formula, symmetry, theory, formation energy [eV per atom]
zirconium cobalt nickel silicide (ZrCoNiSi2), "I-4m2, #119", DFT (r2SCAN), -0.80